Fe2CoS4 [Imma] / DFT (r2SCAN) / calculated density: 4.33 g/cm³ / signed distance to the hull of all other phases (positive above): 46 meV atom⁻¹ / atomisation energy per atom: 4.20 eV/atom / DOS at EF: 0.45 per eV per atom